DFT results

aluminium vanadate (AlVO$_4$) (F-43m) by MACE-MPA-0 (machine-learned potential) -> lowest optical phonon at the zone centre (negative if imaginary) 43.68 cm⁻¹